Calculated properties

crystal; space group; case; functional; intraband plasma frequency [eV]
NaCu2S2; P-3m1; -; r2SCAN, from the optical spectrum; 2.88
AgBr2; C2/m; wavelength: 700, thickness: 10; r2SCAN, from the optical spectrum; 3.27
NaW2O2Br6; Immm; -; r2SCAN+rVV10, from the optical spectrum; 1.86
CaPd2As2; I4/mmm; -; r2SCAN, from the optical spectrum; 4.95
Sr2Bi2IBr; P4mm; -; r2SCAN, from the optical spectrum; 5.16
SrCu3Si; P4/nmm; -; r2SCAN, from the optical spectrum; 5.32
MgPd2Sn2; P-4m2; -; r2SCAN, from the optical spectrum; 6.18
Sr2Ca4In3N3; Cmcm; -; r2SCAN+rVV10, from the optical spectrum; 2.55
Al6Si4Sb; R-3c; wavelength: 350, thickness: 10; PBEsol, from the optical spectrum; 5.78
Ca2AuIn; P4/mmm; -; r2SCAN, from the optical spectrum; 5.64
NiCuAl2; P4/mmm; -; r2SCAN, from the optical spectrum; 6.95
BaPdAs2; Cmcm; -; r2SCAN, from the optical spectrum; 3.79
Rh5Zn2In33Ga4; P4; wavelength: 633, thickness: 10; r2SCAN, from the optical spectrum; 2.81
Rb2C6H; P-3m1; -; r2SCAN+rVV10, from the optical spectrum; 3.88
AuCu3-type YPt3; -; -; r2SCAN, from the optical spectrum; 5.06
Ca4MgTl5; P4/mmm; -; r2SCAN, from the optical spectrum; 6.23
ullmannite nickel antimonide sulfide; -; -; r2SCAN, from the optical spectrum; 2.47
CaIn2Te; I4/mmm; -; r2SCAN+rVV10, from the optical spectrum; 5.96
Li18Cu5Cl15; Amm2; -; r2SCAN, from the optical spectrum; 2.11
ScRh4PtP; P4/mmm; -; r2SCAN, from the optical spectrum; 4.71
Hf4CN3; Cmmm; -; r2SCAN, from the optical spectrum; 7.12
Cd12Si23C23; P3m1; wavelength: 450, thickness: 10; PBEsol, from the optical spectrum; 3.10
TiMoRe2; Fm-3m; -; r2SCAN, from the optical spectrum; 3.93
yttrium monotelluride (YTe); Pm-3m; wavelength: 532, thickness: 10; PBEsol, from the optical spectrum; 4.31